Simulation summary

When the pathway for Al(SiH₃) insertion into the H₃Si-SiH₃ bond is calculated with OrbMol (a learned potential, on PBE0 structures), the insertion barrier relative to separated reactants is 88.64 kJ/mol and the singlet-triplet energy difference of the attacking reactant is 124.12 kJ/mol. We ran OrbMol (a learned potential, on PBE0 structures) on Si(OH)(SiH₃) insertion into H₃Si-F and found that its E(separated reactants) − E(complex) is 19.64 kJ/mol, its insertion barrier relative to separated reactants is 15.88 kJ/mol and its product energy relative to separated reactants is -185.08 kJ/mol. When sample 2 of the a-Ti₀.₃₃(Si,Ge)0.67/Si₀.₅Ge₀.₅ contact stack with C in place of Si in the amorphous layer (site 6, coordination shell of 6 Ti, 1 Ge and 1 Si) is calculated with r²SCAN (VASP, relaxed), the energy of segregation from the bulk is -0.821 eV, the ΔΦBn is -0.189 eV and the volume expansion caused by the dopant is -9.47 Å^3. When sample 4 of the Si₀.₅Ge₀.₅/amorphous Ti₀.₃₃(Si,Ge)0.67 junction with Si replaced by P at site 3 of plane 1 (neighbour shell of 2 Ti, 2 Ge and 2 Si) is calculated with PET-MAD (a learned potential, unrelaxed), the energy of segregation from the bulk is -0.0167 eV. When the arsenic dopant replacing silicon at site 4 of atomic plane 4 (coordinated by 4 Si) at the interface between silicon and amorphous Ti₀.₅₀Si₀.₅₀, sample 14 is calculated with HSE06 (VASP, unrelaxed), the energy of segregation from the bulk is -0.275 eV and the ΔΦBn is -0.671 eV. We ran a tunnelling model on HSE06 with spin–orbit coupling on B for Si in plane 3 (site 4, with 4 Si as neighbours) at a contact of amorphous Ti0.50Si0.50 on Si, sample 14 and found that its base-10 logarithm of the contact resistivity in Ω·cm² is -8.91. We ran HSE06 (VASP, on relaxed structures) on the Ge jump along Si(0)-Si(+1)-O (entry 10, Si-Si distance 2.35 Å, Si-O-Si angle 135°) in model A of the Si(110)-SiO₂ interface strained by +4.2% and found that its total-energy change for the migration step is 0.290 eV and its activation energy for migration is 1.32 eV. When a (21-30) grain boundary in Ru with S substituted at both the large- and small-volume sites is calculated with PET-MAD (a learned potential), the segregation energy per point defect is -1.13 eV, the γGB is 0.316 J m-2 and the excess free volume is 1.12 Å. When the insertion of SnHF into H3Sn-NH2 is calculated with CCSD(T) (PySCF, jul-cc-pV(D+d)Z), the E(separated reactants) − E(complex) is 115.97 kJ/mol, the insertion barrier relative to separated reactants is 0.69 kJ/mol and the product energy relative to separated reactants is -88.09 kJ/mol. When oxygen on Hf(0001) at +2% strain is calculated with the mean of r²SCAN and BEEF-vdW (remark: may be unconverged), the work function change at 1/4 ML is -0.30 eV. When the S-doped a-Ti₀.₆₂(Si,Ge)0.38/Si₀.₅Ge₀.₅ contact (sample 3, dopant on Ge site 3 in plane 1, next to 3 Ti, 1 Ge and 2 Si) is calculated with PET-MAD (a learned potential, unrelaxed), the energy of segregation from the bulk is -1.50 eV. We ran PET-MAD (a learned potential) on a Σ5(210) boundary in rhodium with P occupying interstice 1 and Si occupying interstice 2 and found that its segregation energy per point defect is -1.38 eV, its γGB is -1.36 J m-2 and its excess free volume is 1.73 Å. We ran PET-MAD (a learned potential) on As hopping along O-Si⁴⁺-O at a Si(001)/SiO2 interface, model A (around 32: Si-O-Si 167° and 165°) and found that its total-energy change for the migration step is 0.257 eV and its activation energy for migration is 0.335 eV. When O₂ on +2%-strained Be(0001) at an oxygen coverage of 3/4 ML is calculated with PET-MAD (a learned potential), the ΔE‡(O₂ dissociation) is 0.00 eV and the O₂ dissociative adsorption energy E_ads is -12.0 eV. When an atom of tin inserted among 1 Ti and 8 Si neighbours in a void of the amorphous Ti₀.₅₀Si₀.₅₀ contact film on Si (sample no. 1, site no. 1) is calculated with a tunnelling model on HSE06 (VASP, unrelaxed), the base-10 logarithm of the contact resistivity in Ω·cm² is -9.32. When the antimony dopant replacing silicon at site 2 of atomic plane 3 (coordinated by 4 Si) at the interface between silicon and amorphous Ti₀.₆₂Si₀.₃₈, sample 2 is calculated with r²SCAN (VASP, relaxed), the energy of segregation from the bulk is -0.541 eV, the ΔΦBn is -0.296 eV and the volume expansion caused by the dopant is 3.10 Å^3. When chemisorbed O on 1 ML of Re on Ru-covered Os(0001) strained by +7% is calculated with PET-MAD (a learned potential), the E_ads(O) at 1/4 ML is -5.18 eV, the differential Ead of O (θ from 1/4 to 1/2 ML) is -5.00 eV, the ΔE_ads(O, 1/2 → 1 ML) is -4.18 eV and the perpendicular O vibrational frequency at 1/4 ML is 489 1/cm. We ran HSE06 with spin–orbit coupling on the gallium dopant replacing silicon at site 1 of atomic plane 3 (coordinated by 4 Si) at the interface between silicon and amorphous Ti₀.₅₀Si₀.₅₀, sample 17 and found that its energy of segregation from the bulk is -0.607 eV and its ΔΦBn is 0.456 eV. When the Co Σ5(100) twist GB with interstitial F at site 3 and with N and B substituted at the loose and tight sites respectively is calculated with r²SCAN, the segregation energy per point defect is -1.29 eV, the γGB is -0.785 J m-2, the excess free volume is 0.963 Å and the specific resistance AR is 1.217 fΩ m². We ran HSE06 (Psi4) on the insertion of SiH2 into H3C-SnH3 and found that its insertion barrier relative to separated reactants is 4.56 kJ/mol, its product energy relative to separated reactants is -272.75 kJ/mol and its singlet-triplet energy difference of the attacking reactant is 65.48 kJ/mol. When C moving along the O-Si⁴⁺-O linkage at the boundary of SiO₂ with (110)-oriented silicon (structure D, around site 32, 158° and 128° Si-O-Si bridges) is calculated with PET-MAD (a learned potential), the total-energy change for the migration step is 0.0242 eV and the activation energy for migration is 1.98 eV. We ran PET-MAD (a learned potential) on the C-decorated Ru (10-11) grain boundary (interstitial site 2 + loose substitutional site) and found that its segregation energy per point defect is -0.156 eV, its γGB is 0.0200 J m-2 and its excess free volume is 1.30 Å. We ran CCSD(T) at the basis limit on the pathway for GeHF insertion into the H₃Si-NH₂ bond and found that its E(separated reactants) − E(complex) is 72.75 kJ/mol, its insertion barrier relative to separated reactants is 39.15 kJ/mol and its product energy relative to separated reactants is -85.71 kJ/mol. When a (10-15) Ru GB with O solute in interstitial void 1 is calculated with LDA (CP2K, unrelaxed, basis: double-ζ polarised), the specific resistance AR is 0.6782 fΩ m². We ran OrbMol (a learned potential, on PBE0 structures) on the insertion of InCl into H3Si-OH and found that its E(separated reactants) − E(complex) is 40.48 kJ/mol, its insertion barrier relative to separated reactants is 171.37 kJ/mol and its product energy relative to separated reactants is 86.18 kJ/mol. We ran r²SCAN (CP2K, on a learned potential's structure) on a Σ3(110) twist grain boundary in Mo with S substituted at both the loose site and the tight site and found that its specific resistance AR is 0.9416 fΩ m². We ran PET-MAD (a learned potential, unrelaxed) on Se for Si in plane 1 (site 4, with 4 Ti, 1 Ge and 2 Si as neighbours) at a contact of amorphous Ti0.50(Si,Ge)0.50 on Si0.5Ge0.5, sample 2 and found that its energy of segregation from the bulk is -1.41 eV. We ran HSE06 (CP2K, on a learned potential's structure, mesh: 2) on P hopping along Si²⁺-O-Si²⁺ at a thick Si(001)/SiO2 interface, model D (across 19: Si-O-Si 147°) at +0.5% strain and found that its formation energy referenced to the atom in crystalline Si is 2.54 eV and its total-energy change for the migration step is 0.177 eV. We ran PET-MAD (a learned potential) on O hopping along O-Si⁴⁺-O in amorphous SiO2, model A (around 123: Si-O-Si 155° and 147°) and found that its total-energy change for the migration step is 0.0584 eV and its activation energy for migration is 1.63 eV. When the Si jump around site 4 (Si-O-Si bond angles of 129° and 130°) along O-Si⁴⁺-O in Si(110)/SiO₂ interface model C strained by -4.0% is calculated with PET-MAD (a learned potential), the formation energy referenced to the atom in crystalline Si is 4.80 eV and the activation energy for migration is 0.823 eV. We ran r²SCAN (VASP, relaxed, spin orbit: False) on the indium dopant replacing silicon at site 4 of atomic plane 3 (coordinated by 4 Si) at the interface between silicon and amorphous Ti₀.₅₀Si₀.₅₀, sample 8 and found that its energy of segregation from the bulk is -0.641 eV, its ΔΦBn is 0.511 eV and its volume expansion caused by the dopant is 6.98 Å^3. We ran MP2 (PySCF) on the insertion of SiHF into H3Si-SH and found that its insertion barrier relative to separated reactants is -5.61 kJ/mol and its product energy relative to separated reactants is -205.21 kJ/mol.